Calculated properties

Formula & Symmetry & Functional & V/N [Å^3/atom] \\
\hline
NbAlO$_{3}$ & P$\bar{1}$ & DFT (r2SCAN) & 11 \\
BaC$_{2}$ & Cmce & DFT (r2SCAN) & 23 \\
Mg3Ga2P4 & Pbam & DFT (r2SCAN) & 20 \\
ZnBeIr$_{4}$Ti$_{2}$ & R$\bar{3}$m & DFT (r2SCAN) & 14 \\